{"formula": "Sc2Si2O7", "sg": "P21/c", "xc": "DFT (r2SCAN)", "net magnetic moment [μB per atom]": 0.00}